Formula; System; Method; Remark; log10(k_d/s⁻¹) for desorption at 200 °C; log10(k_d/s⁻¹) for desorption at 300 °C; log10(k_d/s⁻¹) for desorption at 400 °C
SiI3CH3 on the Si-terminated (110) surface of Mo3Si; -; detailed balance with unit sticking on rev-vdW-DF2; this method missed its lab check on binding energies; -4.9; -1.1; 1.6
SiH3CH2CHCH2 adsorbed on Ni/Si-terminated NiSi(111); -; detailed balance with unit sticking on r²SCAN+rVV10//rev-vdW-DF2; "the same calculation in rev-vdW-DF2 missed its lab check on binding energies; some starts fell apart, so it may be short-lived"; -1.8; 1.8; 4.2
CH2CHCCH on Al-terminated θ-CuAl2(001); -; detailed balance with unit sticking on r²SCAN+rVV10//rev-vdW-DF2; the same calculation in rev-vdW-DF2 missed its lab check on binding energies; -10.6; -5.4; -1.8
SiCl2 on the Si-terminated (111) surface of NiSi2; -; detailed balance with unit sticking on optB88-vdW//rev-vdW-DF2; the same calculation in rev-vdW-DF2 missed its lab check on binding energies; -1.2; 1.9; 4.1
SiBr3I adsorbed on Si-terminated tetragonal WSi2(112); -; detailed balance with unit sticking on r²SCAN+rVV10//rev-vdW-DF2; "the same calculation in rev-vdW-DF2 missed its lab check on binding energies; an adsorbate has partly split"; 6.6; 8.2; 9.3
CH2CHCHCO adsorbed on the Rh(211) surface; -; detailed balance with unit sticking on rev-vdW-DF2; this method missed its lab check on binding energies; -14.1; -8.3; -4.3
cyclo[C(CHCH3)CHCHCHCH] adsorbed on Ru(0001); -; detailed balance with unit sticking on RPBE//rev-vdW-DF2; the same calculation in rev-vdW-DF2 missed its lab check on binding energies; 0.5; 3.7; 5.9
surface-bound PF3 on IrSi (011) in the b < a < c axis setting, Si-terminated; -; detailed balance with unit sticking on optB88-vdW//rev-vdW-DF2; the same calculation in rev-vdW-DF2 missed its lab check on binding energies; 4.1; 6.3; 7.7
HCl adsorbed on Si-terminated C54-TiSi2(111); -; detailed balance with unit sticking on rev-vdW-DF2; this method missed its lab check on binding energies; 11.9; 12.1; 12.3
iPr-dad adsorbed on Co/Si-terminated CoSi2(110); iPr-dad: 1,4-diisopropyl-1,4-diazabutadiene; detailed balance with unit sticking on rev-vdW-DF2; this method missed its lab check on binding energies; -7.6; -2.7; 0.6
AlI3 on the Al-terminated (110) surface of Al3Ti; -; detailed balance with unit sticking on RPBE//rev-vdW-DF2; "the same calculation in rev-vdW-DF2 missed its lab check on binding energies; some starts fell apart, so it may be short-lived"; 3.3; 5.7; 7.3
SiBr3I on the Mo/Si-terminated (110) surface of tetragonal MoSi2; -; detailed balance with unit sticking on r²SCAN+rVV10//rev-vdW-DF2; the same calculation in rev-vdW-DF2 missed its lab check on binding energies; -9.9; -5.3; -2.1
CHCOH adsorbed on Ir(211); -; detailed balance with unit sticking on rev-vdW-DF2; this method missed its lab check on binding energies; -24.2; -16.7; -11.5
CH3NNH adsorbed on Pt(111); -; detailed balance with unit sticking on r²SCAN+rVV10//rev-vdW-DF2; the same calculation in rev-vdW-DF2 missed its lab check on binding energies; -2.8; 0.6; 3.0
TiI4 on N/Ti-terminated TiN(100); -; detailed balance with unit sticking on rev-vdW-DF2; "this method missed its lab check on binding energies; an adsorbed state has a lower form, perhaps behind a barrier"; -2.7; 0.7; 3.0
SiH3OH on the Si-terminated (110) surface of Mo5Si3; -; detailed balance with unit sticking on optB88-vdW//rev-vdW-DF2; the same calculation in rev-vdW-DF2 missed its lab check on binding energies; 4.2; 6.4; 7.9
CH3 on the Al-terminated (100) surface of RuAl; -; detailed balance with unit sticking on optB88-vdW//rev-vdW-DF2; the same calculation in rev-vdW-DF2 missed its lab check on binding energies; -8.7; -4.5; -1.6
Al(CH3CH(CH2)CH3)Cl2 on the Al/Sc-terminated Al3Sc(111) surface; -; detailed balance with unit sticking on RPBE//rev-vdW-DF2; the same calculation in rev-vdW-DF2 missed its lab check on binding energies; 12.0; 12.9; 13.6
CH3NC(CH3)NCH2 on CsCl-structured RuSi(110), mixed Ru/Si termination; -; detailed balance with unit sticking on rev-vdW-DF2; this method missed its lab check on binding energies; -5.1; -0.9; 2.1
WF5 adsorbed on the W(110) surface; -; detailed balance with unit sticking on optB88-vdW//rev-vdW-DF2; the same calculation in rev-vdW-DF2 missed its lab check on binding energies; -21.5; -14.4; -9.4
SiCl3F on the Si-terminated (10-12) surface of NbSi2; -; detailed balance with unit sticking on optB88-vdW//rev-vdW-DF2; the same calculation in rev-vdW-DF2 missed its lab check on binding energies; 11.4; 12.1; 12.6
Al(CH2CHCH2)Cl2 on Al/Co-terminated CoAl(110); -; detailed balance with unit sticking on r²SCAN+rVV10//rev-vdW-DF2; "the same calculation in rev-vdW-DF2 missed its lab check on binding energies; some starts fell apart, so it may be short-lived; the slab's lower magnetic state isn't used"; -15.5; -9.5; -5.4
CH2NH adsorbed on Si-terminated MnP-type RhSi(011) (axes b < a < c); -; detailed balance with unit sticking on optB88-vdW//rev-vdW-DF2; the same calculation in rev-vdW-DF2 missed its lab check on binding energies; 3.0; 5.6; 7.4
C2H6 on Al/Rh-terminated RhAl(110); -; detailed balance with unit sticking on r²SCAN+rVV10//rev-vdW-DF2; the same calculation in rev-vdW-DF2 missed its lab check on binding energies; 11.2; 11.6; 11.9